First-principles data

the gas-phase oxidative addition Ru(acac)2(CO) + N2H4 → Ru(acac)2(NH2)2(CO), acac: acetylacetonate / ωB97X-D3(BJ) (remark: a species has a lower, rearranged form) / q_Hirshfeld(Ru) in the product 0.64 e